{"formula": "OH-terminated amorphous SiO₂ (4.1 OH nm⁻²)", "case": "reaction O-H* + Mo(cht)(CO)3 → O-Mo(CO)3(cht·H)* (Mo(cht)(CO)3 = tricarbonyl(cycloheptatriene)molybdenum) at a full inhibitor layer of bis(dimethylamino)dimethylsilane (bound by SiMe2(NMe2)2 + H* → SiC4H12N* + C2H7N; 2.1 per nm²), less one molecule per cell,, slab cell with a surface area of 1.45 nm²", "xc": "rev-vdW-DF2//r2SCAN+rVV10", "remark": "not checked against measurements; a lower path may exist; one patch of a glass that a learned potential made; the reference layer relaxed to a lower form; the slab has a lower form", "transition-state energy (relative to the separated reactants) [eV]": 0.87, "activation barrier (from the adsorbed state) [eV]": 1.60, "shift of the transition-state energy by the inhibitor (inhibited less uninhibited surface, each at its best site) [eV]": 0.83}
{"formula": "surface decomposition of CH₂NH* to CH₂N* + H* on the Si termination of NiSi₂(111)", "xc": "harmonic transition-state theory on optB88-vdW//rev-vdW-DF2", "remark": "the same calculation in rev-vdW-DF2 missed its lab check on barriers", "log10 of the forward rate constant in s⁻¹ (200 °C)": 2.4, "log10 of the forward rate constant in s⁻¹ (300 °C)": 4.2, "log10 of the forward rate constant in s⁻¹ (400 °C)": 5.5, "log10 of the backward rate constant in s⁻¹ (300 °C, per site at unit coverages)": 4.2, "log10 of the reaction probability per collision from the gas (300 °C)": -1.1}
{"formula": "O3 adsorbed on Ru(0001), with a full layer of H in fcc hollows", "case": "coverage 0.99 per nm², intact", "xc": "rev-vdW-DF2", "remark": "at best metastable, as a reacted form is lower in r2SCAN+rVV10; a bond of the surface opens", "shortest bond from adsorbate O to surface Ru [Å]": 2.03}
{"formula": "O_i in a-InGaZnO₄ (quench rate 270 K/ps)", "case": "site whose relaxed q = 0 state is a peroxy group, bonds in Å: first O to Ga 1.95 and Zn 2.02, second O to Zn 1.95 and In 2.15", "xc": "r²SCAN", "remark": "a learned potential made the glass; not checked against measurements, and a related check on crystals missed; a single hole may be bound too weakly; one site in one model", "transition level below conduction band (0/-1) [eV]": 0.70, "transition level below conduction band (-1/-2) [eV]": 1.04, "transition level above valence band (0/-1) [eV]": 0.72, "transition level above valence band (-1/-2) [eV]": 0.37}
{"formula": "In-Ga-Zn oxide (amorphous, 3:1:1 metal atomic ratio)", "case": "In atom (bonded to 6 O at 2.11 to 2.47 Å), defect-free, melt-quenched sample 3", "xc": "HSE06 on r2SCAN geometries", "remark": "such values missed their lab check, which had only other elements; a learned potential made the glass", "quadrupole coupling C_Q of ¹¹⁵In [MHz]": 340}
{"formula": "OH-terminated amorphous Al₂O₃ (7.2 OH nm⁻²)", "case": "reaction CH3S* + H* → MeSH at a full inhibitor layer of methanethiol (bound by MeSH + OH* → CH3S* + H2O; 4.5 per nm²), slab cell with a surface area of 1.11 nm²", "xc": "HSE06-D3(BJ)//r2SCAN+rVV10", "remark": "r2SCAN+rVV10 missed its lab check on layers' densities and losses; one patch of a glass that a learned potential made; the slab has a lower form", "reaction energy (to the adsorbed products) [eV]": 0.76, "reaction energy (to the separated products) [eV]": 1.89, "desorption energy of the gaseous product [eV]": 1.13}
{"formula": "wolfram", "sg": "Im3̄m, #229", "case": "Cu impurity on the (110) surface, unreconstructed vicinal (5 4 1̄) surface, steps along [11̄1], terrace width 11.6 Å, one Cu per 8.2 Å of step length, Cu substituting for a surface-layer W atom at the foot of the step", "xc": "GGA-PBEsol", "remark": "converged only to about 0.04 eV", "change in the work function from the clean surface's [eV]": -0.02}
{"formula": "hydrogen loss from adsorbed CH₃NH₂ (CH₃NH₂* → CH₃NH* + H*) on the Ni/Si-terminated NiSi(010) slab with bulk axes b < a < c", "xc": "r2SCAN+rVV10//rev-vdW-DF2", "remark": "the same calculation in rev-vdW-DF2 missed its lab check", "activation barrier from the adsorbed reactant [eV]": 0.65, "energy of the transition state relative to the gas-phase reactant [eV]": -0.99}
{"formula": "LuPtSi", "sg": "Pnma, #62", "case": "after r2SCAN structural relaxation, unit cell with b < a < c", "xc": "r²SCAN", "product ρλ of resistivity and mean free path (constant mean free path, along a) [×10⁻¹⁶ Ω m²]": 23.4, "product ρλ of resistivity and mean free path (constant mean free path, along b) [×10⁻¹⁶ Ω m²]": 10.5, "product ρλ of resistivity and mean free path (constant mean free path, along c) [×10⁻¹⁶ Ω m²]": 25.1, "product ρλ of resistivity and mean free path (constant mean free path, from the conductivity's mean over directions) [×10⁻¹⁶ Ω m²]": 16.9}
{"formula": "HN(CH₃)₂/TaSi₂(101̄2) (Si-terminated)", "xc": "rev-vdW-DF2", "remark": "this method missed its lab check on binding energies", "harmonic free energy of adsorption at 10 Pa (200 °C) [eV]": 0.10, "harmonic free energy of adsorption at 10 Pa (300 °C) [eV]": 0.35, "harmonic free energy of adsorption at 10 Pa (400 °C) [eV]": 0.59}
{"formula": "amorphous In-Ga-Zn oxide (In:Ga:Zn = 1:3:6)", "case": "H on metal at an O vacancy holding two H (charge 0)", "xc": "LAK on r2SCAN geometries", "remark": "such values missed their lab check, which had only other elements; a learned potential made the glass; some sites include a lasting rearrangement of the glass", "size of the quadrupole coupling C_Q of ²H (mean over 8 sites) [MHz]": 0.070, "size of the quadrupole coupling C_Q of ²H (lowest of 8 sites) [MHz]": 0.045, "size of the quadrupole coupling C_Q of ²H (highest of 8 sites) [MHz]": 0.087, "scatter (1σ) of the size of the quadrupole coupling C_Q of ²H (over 8 sites) [MHz]": 0.012}
{"formula": "the reaction CHOH* → HCO* + H* on Al/Co-terminated CoAl(110)", "xc": "r2SCAN+rVV10//rev-vdW-DF2", "remark": "not checked against measurements; the slab's lower magnetic state isn't used", "reaction energy (each species adsorbed separately) [eV]": -1.34}
{"formula": "H-transfer step from adsorbed CH₂CO to the Ir(111) surface, CH₂CO* → CHCO* + H*", "xc": "harmonic transition-state theory on optB88-vdW//rev-vdW-DF2", "remark": "the same calculation in rev-vdW-DF2 missed its lab check on barriers", "log10 of the forward rate constant in s⁻¹ (200 °C)": 10.3, "log10 of the forward rate constant in s⁻¹ (300 °C)": 10.9, "log10 of the forward rate constant in s⁻¹ (400 °C)": 11.4, "log10 of the backward rate constant in s⁻¹ (300 °C, per site at unit coverages)": 7.2, "log10 of the reaction probability per collision from the gas (300 °C)": 0.0}
{"formula": "[Ce(OH)₂(H₂O)₅]⁺ = [Ce(OH)₃(H₂O)₃] + H₂O + H⁺ (aqueous)", "xc": "ωB97M-V/C-PCM//B3LYP-D4 with no outer waters and a literature proton hydration energy", "remark": "the same calculation in ωB97M-V/SMD missed its lab check", "pKa at 25 °C": 8.6}
{"formula": "the gas-phase dissociation RuF2Cl → RuF2 + Cl", "xc": "ωB97M-V//ωB97X-D3(BJ)", "remark": "not checked against measurements", "bond dissociation energy at 0 K [eV]": 2.43}
{"formula": "gas-phase reaction Nb(NtBu)(NEt2)3 → Nb(NtBu)H(NEt2)2 + EtN=CHMe", "xc": "PBE0-D3(BJ)", "magnitude of the transition state's imaginary frequency [cm-1]": 74, "C-H distance in the transition state (breaking bond) [Å]": 2.088, "Nb-N distance in the transition state (breaking bond) [Å]": 2.452, "Nb-H distance in the transition state (forming bond) [Å]": 1.837}
{"formula": "gaseous GeH3(vinyl)", "case": "name: vinylgermane", "xc": "ωB97M-V without VV10//ωB97X-D3(BJ)", "remark": "not checked against measurements", "mean static electronic polarizability [Å³]": 8.70}
{"formula": "a Si vacancy near the interface of Si3N4 on Si(001)", "case": "9.3 Å into the Si from interface 2, at a site bonded to 4 Si", "xc": "HSE", "remark": "one site in one model; a nearby site is lower; a lower state of another sort isn't counted; this method missed its lab check", "transition level above valence band of amorphous Si3N4 (+1/0) [eV]": 1.50, "transition level below conduction band of amorphous Si3N4 (+1/0) [eV]": 2.95}
{"formula": "gaseous InMe2(CH2Ph)", "case": "name: (benzyl)dimethylindium", "xc": "ωB97M-V without VV10//ωB97X-D3(BJ)", "remark": "not checked against measurements", "mean static electronic polarizability [Å³]": 21.9}
{"formula": "an O vacancy with 2 N in place of 2 O beside it near the interface of amorphous HfO2 on amorphous InGa3Zn2O8", "case": "0.2 Å into the amorphous HfO2 from interface 1", "xc": "HSE", "remark": "one site in one model; this method missed its lab check", "isotropic N-14 hyperfine coupling of the atom with the most spin (charge state +4) [MHz]": 16.5}
{"formula": "In-Ga-Zn oxide (amorphous, 2:1:1 metal atomic ratio)", "case": "In atom (bonded to 5 O; 2.87 Å from the defect) at an O vacancy holding two H (charge 0; as two H on metals; the missing O was bonded to 1 In, 1 Ga and 1 Zn; nearest metals Zn at 1.5 Å, Ga at 2.0 Å, In at 2.2 Å, Ga at 2.8 Å and Zn at 3.7 Å)", "xc": "r²SCAN", "remark": "not checked against measurements; a learned potential made the glass; with the core hole its sign may differ", "initial-state In 1s binding-energy shift (relative to its element's mean in the defect-free film) [eV]": -0.04, "initial-state In 1s binding-energy shift (relative to the same atom without the defect) [eV]": -0.21}
{"formula": "Si dangling bond (backed by three O) with B in place of the Si near the interface of SiO2 on Si(001)", "case": "at a depth of 3.1 Å in amorphous SiO₂ from interface 1", "xc": "HISS", "remark": "one site in one model; not checked against measurements", "passivation reaction energy (negative if exothermic) exchanging atoms with α-rhombohedral B and Si (Fermi level at mid-gap of Si) [eV]": -1.23}
{"formula": "amorphous ternary oxide containing indium and zinc in a mole ratio of 1 to 1", "case": "In atom (neighbours O at 2.11, 2.21, 2.22, 2.51 and 2.60 Å; nearest metal Zn at 3.08 Å; 1.88 Å from the defect) with the most spin in its sphere at an O vacancy (charge +1; the missing O was bonded to 4 In; nearest metals In at 1.9 Å, In at 2.2 Å, In at 2.7 Å, In at 2.7 Å and Zn at 3.1 Å)", "xc": "HSE06 on r2SCAN geometries", "remark": "a learned potential made the glass; it may ionize in a larger cell; this form is never the stable one in HSE06", "net s spin on the atom (in its PAW sphere) [electrons]": 0.139, "net p spin on the atom (in its PAW sphere) [electrons]": 0.052, "net d spin on the atom (in its PAW sphere) [electrons]": 0.005}
{"formula": "neutral K atom interacting with a neutral Fe atom in vacuum", "case": "state: lowest found, energy reference: free atoms", "xc": "scalar-relativistic MP2", "remark": "not checked against measurements", "interaction energy (1.1 Å apart) [eV]": 40.89, "interaction energy (1.6 Å apart) [eV]": 4.959, "interaction energy (1.8 Å apart) [eV]": 2.328, "interaction energy (2 Å apart) [eV]": 1.110, "interaction energy (2.2 Å apart) [eV]": 0.310, "interaction energy (2.4 Å apart) [eV]": -0.165}